compound & space group & system & theory & remark & result \\
\hline
silanol-terminated SiO$_2$(101) in the α-cristobalite structure, α$_{OH}$ = 4.9 OH/nm² (single silanols only) & - & reaction Zr-O-H* + Hf(NMe2)4 → Zr-O-Hf(NMe2)3* + HNMe2 (next cycle's ligand exchange; following O-H* + ZrCl4 → O-ZrCl3* + HCl and then O-ZrCl3* + H2O → O-ZrCl2(OH)* + HCl and then O-ZrCl2(OH)* + H2O → O-ZrCl(OH)2* + HCl and then O-ZrCl(OH)2* + H2O → O-Zr(OH)3* + HCl; the grafted Zr is bonded to one O and one OH of the surface), 1.63 nm² surface cell & RPBE//r²SCAN+rVV10 & r2SCAN+rVV10 missed its lab check on barriers; a lower path may exist & activation barrier (from the adsorbed state) 0.06 eV; transition-state energy (relative to the separated reactants) 0.29 eV; reverse barrier (from the adsorbed products) 0.99 eV; overall barrier (largest rise from any state to a later one, desorption included) 0.37 eV \\
amorphous In-Zn oxide (In:Zn = 1:3) & - & H atom (of a hydroxyl; nearest O at 0.973 and 2.82 Å; its O has Zn at 1.94 Å (which has 4 O), Zn at 2.07 Å (4 O), In at 2.38 Å (6 O)) at interstitial H (charge -1; as a hydroxyl; nearest metals In at 2.4 Å, Zn at 2.5 Å, Zn at 2.6 Å, Zn at 2.8 Å and Zn at 2.9 Å) & LAK on r²SCAN geometries & such values missed their lab check, which had only other elements; a learned potential made the glass; it may ionize in a larger cell; metals trap two of the electrons, and in HSE06 such forms are almost never as stable as charge +1; includes a lasting rearrangement of the glass & quadrupole coupling C_Q of ²H 0.272 MHz; field-gradient asymmetry η 0.03 \\
bare Ru(0001) slab & - & reaction Ru(chd)(CO)3 → Ru(chd)(CO)3* (between the inhibitors; Ru(chd)(CO)3 = tricarbonyl(1,3-cyclohexadiene)ruthenium) at a full inhibitor layer of trimethoxy(propyl)silane (bound by Si(nPr)(OMe)3 → SiC6H15O3* + ½ H2; 1.9 per nm²), 1.57 nm² surface unit cell, gas-phase pressure of 10 Pa & transition-state theory on r²SCAN+rVV10 & not checked against measurements; from a constrained structure, not a true saddle; the inhibitors move aside, over an unknown barrier; the top may be a constrained point on the way into the layer; with estimated vibrations & log10 of the net rate per site in s⁻¹, ignoring competing reactions (150 °C) -10.4; log10 of the net rate per site in s⁻¹, ignoring competing reactions (250 °C) -8.8; log10 of the net rate per site in s⁻¹, ignoring competing reactions (350 °C) -7.7 \\
Si(100)-(2×1):H,OH (one OH and one H per dimer, every OH on the same side of the row) after substituting F for 0.8 OH per nm² & - & reaction OH(surface) + 1/2 F2(g) → F(surface) + 1/2 O2(g) + 1/2 H2(g), 1.18 nm² surface cell & HSE06//r²SCAN+rVV10 & r2SCAN+rVV10 missed its lab check on metals & mean reaction energy (from zero up to this coverage) -0.64 eV \\
a-In–Ga–Zn–O with cation ratio In:Ga:Zn = 1:3:6 & - & O atom (bonded to 1 Ga and 2 Zn; 2.87 Å from the defect) at an O vacancy holding one H (charge -1; as H on metal; the missing O was bonded to 1 In and 2 Zn; nearest metals Zn at 1.8 Å, In at 2.1 Å, Zn at 2.8 Å, Zn at 2.8 Å and Zn at 3.0 Å) & r2SCAN & such values missed their lab check; a learned potential made the glass; it may ionize in a larger cell; metals trap two of the electrons, and in HSE06 such forms are almost never as stable as charge +1 & quadrupole coupling C_Q of ¹⁷O 5.44 MHz; field-gradient asymmetry η 0.34 \\
bare RuAl(110) & - & surface Ru atom (bonded to H, 6 Al and 4 Ru; level with the adsorbate-free surface's top heavy atom) beside intact adsorbed SiMe3(NMe2), coverage 1.00 per nm² & r²SCAN ΔSCF on r²SCAN+rVV10 geometries & its lab check passed, but had no case like this; its calibration, in a metal, may not carry over & core-level Ru 3d5/2 binding energy (from the Fermi level, calibrated to one measured line) 278.60 eV \\
gaseous GaH3(PH3) & - & name: trihydrido(phosphine)gallium & PBE0-D3(BJ)//ωB97X-D3(BJ) & not checked against measurements & vertical ionization energy 10.02 eV; adiabatic ionization energy (the cation is in loosely held pieces) 8.08 eV; adiabatic electron affinity (the anion is rearranged) 0.17 eV; anion vertical detachment energy (the anion is rearranged) 2.36 eV \\
the aqueous cleavage of the Si-O bond of SiF3-OSi(NH2)3 (a cluster model of silicon oxynitride) by OH⁻ & - & 3 further explicit waters, etchant at 1 mol/L, associative path & ωB97M-V/SMD//B3LYP-D4 & this method missed its lab check & electronic energy of the reactant complex relative to the separated reactants -35.6 kJ/mol; electronic energy of the first intermediate relative to the separated reactants (adduct) -62.6 kJ/mol; electronic energy of the second transition state relative to the separated reactants (2 H transfers) -59.4 kJ/mol; electronic energy of the second intermediate relative to the separated reactants (adduct) -161.1 kJ/mol; electronic energy of the third transition state relative to the separated reactants (Si-O forms) -119.1 kJ/mol; electronic energy of the third intermediate relative to the separated reactants (adduct) -130.1 kJ/mol \\
gas-phase reaction InCpCl2 → InCpCl + Cl & - & - & a collision-limit estimate on ωB97M(2)//PBE0-D3(BJ) & not checked against measurements & log10 of an upper bound on the high-pressure rate constant in s⁻¹ (200 °C) -22.8; log10 of an upper bound on the high-pressure rate constant in s⁻¹ (300 °C) -15.8; log10 of an upper bound on the high-pressure rate constant in s⁻¹ (400 °C) -10.9 \\
Ar–La pair (neutral atoms, isolated) & - & screened-to-unscreened ratio of the internuclear potential, for the lowest state found & scalar-relativistic r²SCAN & not checked against measurements & screening function (0.6 Å apart) 0.0401; screening function (0.7 Å apart) 0.0283; screening function (0.8 Å apart) 0.0208; screening function (0.9 Å apart) 0.0158 \\
Sr impurity replacing Hf at the 180° DW on (100) in the polar o-phase (Pca2_1) of Hf$_{0.5}$Zr$_{0.5}$O$_2$ & - & with the tetragonal pattern reversed and the polar layers in register, cations ordered in planes that alternate along c, charge -2, defect at (0, 0, 0) of the non-polar parent's cell, one defect per 51 Å² of wall, wall moving with oxygen crossing the cation plane & r²SCAN on r²SCAN+rVV10 geometries & not checked against measurements; uncorrected for its images' field, which can attract the wall & barrier for the wall to step through the defect (easier direction) 0.069 eV; barrier for the wall to step through the defect (harder direction) 0.327 eV; highest overall climb for the wall to pass the defect (easier direction) 0.442 eV; highest overall climb for the wall to pass the defect (harder direction) 0.479 eV \\
fluorinated wurtzite ZnO (10$\bar{1}$0) surface with an F coverage of 11.9 nm⁻² & - & reaction Zn* + F* + H2O(g) → Zn(OH)* + HF(g) at a top Zn atom (originally bonded to 4 F and 1 O), 1.34 nm² surface cell & ωB97M-V//r²SCAN+rVV10 & not checked against measurements; the surface is metastable, as it has a lower form & reaction energy of the ligand's uptake -0.02 eV \\
gas-phase reaction SiI3OCH(CH3)2 → CH3CHCH2 + SiI3OH & - & - & transition-state theory on r²SCAN-D4//PBE0-D3(BJ) with Lindemann falloff & the same calculation in ωB97M-V missed its lab check on main-group rates & log10 of the rate constant in s⁻¹ (300 °C, in 100 Pa of N2) -3.9 \\
rhombohedral molybdenum disulfide & - & Fe at the Mo position (FeMo), best-case growth conditions for incorporation, μ_Fe = -0.44 eV and μ_Mo = -1.71 eV with the elemental standard states as zero & r²SCAN+rVV10 with HSE06 band edges & not checked against measurements & formation energy with Fermi level at valence band top (charge +1) 2.07 eV; formation energy with Fermi level at valence band top (charge 0) 2.29 eV; formation energy with Fermi level at valence band top (charge -1) 2.96 eV; formation energy with Fermi level at valence band top (charge -2) 4.11 eV; formation energy with Fermi level in mid gap 2.24 eV \\
amorphous InGaZnO4 with 6.9 OH per nm² & - & reaction O-H* + Si2Cl6 → O-Si(SiCl3)Cl2* + HCl (first ligand exchange; SiCl3 = trichlorosilyl), 1.16 nm² cell & r²SCAN+rVV10 & this method missed its lab check on barriers; a barrierless path may exist; a more strongly bound state lies off this path; one patch of a glass that a learned potential made & activation barrier (from the adsorbed state) 0.40 eV; overall barrier (largest rise from any state to a later one, desorption included) 0.51 eV \\
Ba/Ta co-substituted rutile TiO$_2$ (1 Ba and 2 Ta per 8 f.u., each replacing one Ti) & - & space group Cm, lowest-energy configuration sampled, fully relaxed at zero pressure & r²SCAN+rVV10 & not checked against measurements; the rutile cell is probably only metastable; the rutile cell is partly reconstructed & share of O in the valence band edge 0.96; share of Ti in the conduction band edge 0.84; share of Ta in the conduction band edge 0.10; share of O in the conduction band edge 0.06 \\
the second intermediate in the aqueous cleavage of the Si-O bond of Si(OH)2F-OSi(OH)3 (a cluster model of SiO2) by HF & - & 3 further explicit waters, etchant at 1 mol/L, associative path; at this point: adduct & B3LYP-D4/C-PCM & - & Si-O distance (bond to the leaving group) 1.878 Å \\
copper adatom on tantalum (100) & - & - & RPBE & the same calculation in r2SCAN+rVV10 missed its lab check on barriers & hopping diffusion barrier in the easiest direction 0.534 eV \\
HfZrO4 & Pc & C on O's site next to a vacancy of O, polar orthorhombic phase, Hf and Zr in alternate (001) planes, charge -1, spin 1/2, on the O site with 1 Hf and 2 Zr at a mean 2.11 Å and the O site with 2 Hf and 2 Zr at a mean 2.19 Å, about C1 symmetry, nucleus: C with 2 Zr at 2.08 to 2.18 Å and 2 Hf at 2.12 to 2.15 Å, part of the defect, 4.43 Å from the atom with the most spin & HSE06 & this charge is never the stable one & principal ¹³C hyperfine value (smallest in size) 2.58 MHz; principal ¹³C hyperfine value (middle in size) 3.02 MHz; principal ¹³C hyperfine value (largest in size) 17.0 MHz; core-polarization part of the isotropic ¹³C hyperfine coupling -4.33 MHz \\
tetragonal Pt$_2$LaGe$_2$ & - & at the r2SCAN equilibrium geometry & r²SCAN + Boltzmann transport with a constant mean free path & this method missed its lab check; the bands' parts of the mean Hall coefficient nearly cancel, so unequal scattering could change even its sign; so anisotropic that a polycrystal's value can lie far from the mean & ordinary weak-field Hall coefficient at 295 K (negative if electron-like) (field along a) 1.02 ×10⁻¹⁰ m³/C; ordinary weak-field Hall coefficient at 295 K (negative if electron-like) (field along c) -0.339 ×10⁻¹⁰ m³/C; ordinary weak-field Hall coefficient at 295 K (negative if electron-like) (averaged over directions) 0.567 ×10⁻¹⁰ m³/C \\
cyclo[CH(SiI)CHCHCHCH] on Si-terminated PtSi(011) (axes b < a < c) & - & - & RPBE//rev-vdW-DF2 & the same calculation in rev-vdW-DF2 missed its lab check; some starts fell apart, so it may be short-lived & formation energy (against HI(g), SiH4(g), CH4(g) and H2(g)) 5.28 eV \\
bare monoclinic HfO2(-111) & - & one impact of a neutral 5 eV Cl atom, incident along the normal, aimed at a point 0.1 Å from the highest Hf atom, on a line that passes 1.69 Å from O at the top and 0.10 Å from Hf 0.9 Å below the top, slab at 0 K, depths below the host's highest atom, negative above it & r²SCAN molecular dynamics & one trajectory, not a mean & distance from the projectile to its nearest atom (at 72.9 fs) 2.41 Å; distance from the projectile to its nearest atom (at 90.2 fs) 2.77 Å; distance from the projectile to its nearest atom (at 109.6 fs) 3.36 Å \\
amorphous-phase Ga$_2$O$_3$ & - & Ga atom (bonded to 4 O; 3.37 Å from the defect) at an O vacancy holding one H (charge +1; as H on metal; the missing O was bonded to 3 Ga; nearest metals Ga at 1.8 Å, Ga at 2.0 Å, Ga at 2.9 Å, Ga at 3.0 Å and Ga at 3.4 Å) & HSE06 on r²SCAN geometries & such values missed their lab check; a learned potential made the glass & quadrupole coupling C_Q of ⁷¹Ga -17.4 MHz \\
Si(110)–SiO$_2$ interface & - & Si atom (bonded to 4 O at 1.59 to 1.63 Å; 3.4 Å from the defect's centre; 2.5 Å into the amorphous SiO2 from the interface) at interstitial H (charge -1; 0.1 Å into the Si from the interface) in a stack & r²SCAN ΔSCF on HSE06 geometries & atoms' shifts narrowly missed their lab check; one small model of the interface; the frozen core made Si's shifts 12% too large in test molecules & core-level Si 2p binding-energy shift (relative to the same atom without the defect) -0.73 eV \\
gas-phase abstraction Ir(acac)(CO)2 + Cl → Ir(CH3C(O)CHC(CH2)O)(CO)2 + HCl & - & acac: acetylacetonate & transition-state theory with Eckart tunneling on ωB97M-V//ωB97X-D3(BJ) & not checked against measurements; the pair may be trapped as a complex & log10 of the reaction probability per collision (100 °C, high-pressure limit) -2.0; log10 of the reaction probability per collision (200 °C, high-pressure limit) -2.1; log10 of the reaction probability per collision (300 °C, high-pressure limit) -2.1; log10 of the reaction probability per collision (400 °C, high-pressure limit) -2.1 \\
gas-phase dissociative electron attachment e⁻ + InCl(NMe2)2 → InCl(NMe2)⁻ + NMe2 & - & - & B2GP-PLYP-D3(BJ)//ωB97X-D3(BJ) & not checked against measurements & thermochemical threshold energy at 0 K -0.32 eV \\
*N$_2$H$_4$ → *NH$_2$NH + *H on CH$_2$CHCH$_2$*-precovered Mo(110), 2.7 CH$_2$CHCH$_2$* nm⁻² & - & surface cell area 1.12 nm² & harmonic transition-state theory on optB88-vdW//rev-vdW-DF2 & the same calculation in rev-vdW-DF2 missed its lab check on clean surfaces' barriers & log10 of the forward rate constant in s⁻¹ (200 °C) 9.0; log10 of the forward rate constant in s⁻¹ (300 °C) 9.7; log10 of the forward rate constant in s⁻¹ (400 °C) 10.3; log10 of the backward rate constant in s⁻¹ (300 °C, per site at unit coverages) -3.3 \\
Ca2Cu6P5 & I4/mmm & r2SCAN structure & HSE06 & - & mean Fermi velocity 7.06 ×10⁵ m/s \\
(100)-(2×1) Si$_{0.5}$Ge$_{0.5}$ with one Cl on each dimer atom & - & etch step (*Ge)GeCl3 → *GeCl + GeCl2(g) (GeCl2 leaving; once the site has reacted with 2 Cl2), initial bond lengths of one Ge at the site: Ge–Cl 2.17, 2.17 and 2.18 Å, Ge–Ge 2.57 Å, 1.22 nm² surface cell & HSE06-D3(BJ)//r²SCAN+rVV10 & r2SCAN+rVV10 missed its lab check on desorption; includes the strain of a crowded layer; one random arrangement of the alloy & reaction energy (to the separated products) 0.40 eV; desorption energy of the gaseous product 0.58 eV \\
first transition state in the aqueous oxidation of the Si-Si bond of Si(SiH3)F2-SiH3 (a cluster model of silicon) by H2O2 with HF & - & 3 further explicit waters, etchant at 1 mol/L, its parts already together, multistep oxidation; at this point: Si-O forms and H transfer & ωB97M-V/SMD//B3LYP-D4 & - & Si-Si Wiberg bond order (bond to the leaving group) 0.93; intrinsic atomic orbital charge on the central Si 1.13 e; intrinsic atomic orbital charge on the leaving Si 0.35 e; Si-O Wiberg bond order (forming bond) 0.35 \\
system of two uncharged He atoms in free space & - & lowest-lying state found, classical elastic scattering, repulsive part of the interaction, vs. relative kinetic energy & scalar-relativistic MP2 & the same calculation in r2SCAN missed its lab check on noble gases' repulsion below 80 eV; less sure, as one determinant describes the pair poorly & momentum-transfer cross section (at 100 eV) 0.310 Å²; momentum-transfer cross section (at 300 eV) 0.0828 Å² \\
rutile germanium dioxide & P4$_2$/mnm, tetragonal & Ga at the Ge position (GaGe), defects of charge -1 at 1×10²⁰ cm⁻³, no scattering by free electrons or holes, mean over crystal directions & HSE06 (partly with r²SCAN force constants) + T-matrix and Boltzmann transport & the same calculation in r2SCAN missed its lab check on dopants that give free carriers; the defect's scattering is probably a little low & lattice thermal conductivity at 300 K (free paths limited by boundaries to 20 nm) 14.7 W/(m K); lattice thermal conductivity at 300 K (free paths limited by boundaries to 100 nm) 26.6 W/(m K); lattice thermal conductivity at 300 K (free paths limited by boundaries to 1000 nm) 40.8 W/(m K) \\